Computed values

| compound | symmetry | system | method | remark | surface energy per unit area [J/m²] |
|---|---|---|---|---|---|
| Li$_{2}$ClBr (11$\bar{2}$0) | P3m1, No. 156 | 12.0 Å thick film | PBE | doubtful: it includes the strain energy of another functional's geometry | 0.16 |